Calculated properties

formula, space group, case, functional, result
L12 Fe3Ga, -, +2% (001) biaxial strain, r2SCAN meta-GGA, crystal density 8.111 g/cc; average nearest-neighbor distance 2.559 Å; shortest Fe nearest-neighbour distance 2.559 Å; longest Fe bond length in the first coordination shell 2.626 Å; out-of-plane strain ε_⊥ for the (001) orientation -3.272 %
InGa6P4Sb3, Cm, -, B1WC, calculated direct band gap 0.760 eV
MgHgZn2O4, Pmm2, -, PET-OMAD-S+D3(BJ) (machine-learned potential), Voigt–Reuss–Hill shear modulus 23.95 GPa; polycrystalline Young's modulus (Hill) 67.61 GPa; ν_H 0.412; aggregate compressional wave velocity V_P 4.827 km/s; aggregate shear-wave velocity V_S 1.871 km/s; Θ_D (elastic) 270.4 K
Cs2N3Br, P4/mbm, -, PET-OMat-S (machine-learned potential), Voigt–Reuss–Hill shear modulus 7.10 GPa; polycrystalline Young's modulus (Hill) 18.17 GPa; C11 24.23 GPa; C12 13.35 GPa; C13 4.22 GPa; C33 32.15 GPa
Zr4PdAu, P4/mmm, -, r²SCAN+SOC, calculated band-gap energy 0.00 eV
InAu2Sb, P1, -, rev-vdW-DF2, density of electronic states g(E) within roughly 0.4 eV on either side of the Fermi level 0.397 states/eV per atom
GaAl3P2As2, Pmm2, under 3 GPa, HSE06 hybrid DFT, V/N 20.9 Å³/atom
MoZn, P21/m, -, DFT (PBEsol), calculated band-gap energy 0.00 eV